First-principles data

Calculations on gaseous Ti(C4H12AsClN2)(NMe2)Cl3 (C4H12AsClN2 has SMILES CN(C)[As](Cl)N(C)C) (from the crystal with space group P21/c, 4 formula units per primitive cell) with r²SCAN on an unrelaxed geometry taken from a crystal yield an energy of the S = 1 state relative to the S = 0 state of 205 kJ/mol.

With r²SCAN on an unrelaxed geometry taken from a crystal, we obtain for gaseous Mn(CO)4(NO) (from the crystal with space group C2/c, 2 formula units per primitive cell) (remark: the crystal's bond lengths may be wrong, to judge by measurements) an energy of the S = 1 state relative to the S = 0 state of 162 kJ/mol and an energy of the S = 2 state relative to the S = 0 state of 392 kJ/mol.

With r²SCAN on an unrelaxed geometry taken from a crystal, we obtain for gaseous Mo2O2Cl8 (from the crystal with space group P-1, 1 formula unit per primitive cell) an energy of the S = 1 state relative to the S = 0 state of 134 kJ/mol, an energy of the S = 2 state relative to the S = 0 state of 268 kJ/mol and an energy of the S = 3 state relative to the S = 0 state of 637 kJ/mol.

Calculations on gaseous Ti(C9H18N2O)2 (C9H18N2O has SMILES CC1(C)C[N-]CCOCC[N-]C1) (from the crystal with space group P21/c, 4 formula units per primitive cell, hypothetical packing copied from the Zr analogue) with r²SCAN on an unrelaxed geometry taken from a crystal yield an energy of the S = 1 state relative to the S = 0 state of 161 kJ/mol.